First-principles data

BEEF-vdW gives monoclinic Sn11Si (C2, No. 5) (remark: doubtful: it includes the strain energy of another functional's geometry) an enthalpy of mixing ΔH_mix with respect to pure P43212 silicon and P43212 tin of 37.89 meV/atom.